Computed values

hybrid DFT (HSE06) run on PtZrTiS6, freestanding sheet finished: computed E_gap = 1.69 eV
DFT (PBE) run on ScGaAlN3 (I4mm), +3% uniaxial strain along [110] finished: avg. transverse strain εT = -0.776 %
SevenNet-l3i5 (machine-learned potential) run on ZnSc2PbO6 (P-6m2, no. 187) finished: formation energy per atom = -2.12 eV per atom
revPBE run on K2NaGaP2 (Ibam, no. 72), uniaxial strain ε = -3% along [010] finished: me* = 0.19 m0